Calculated properties

Calculations on the (10-17) surface of NaMgScTeSe2 (space group R-3m) with DFT (r2SCAN) (remark: may be polar) yield an E$_{surf}$ of 0.50 J m⁻².